First-principles data

| crystal | space group | case | functional | result |
|---|---|---|---|---|
| Si | - | substitutional Sn impurity (Sn_Si), most stable geometry for each charge state | HSE06 hybrid DFT | triply degenerate eigenvalue of the elastic dipole tensor (q = 0, > 0 for dilatation of the crystal) 7.1 eV |
| diamond-cubic Ge | Fd-3m | interstitial Co, in its lowest form at each charge | DD-r2SCAN | one third of the trace of the isotropic elastic dipole tensor, Tr(P)/3, in the +1 charge state with the Fermi energy at the valence-band edge (positive if the defect expands the lattice) 3.6 eV |